Calculated properties

According to DFT (r2SCAN), tetragonal HgAl2S4 (space group I-4) has a K0 of 44 GPa.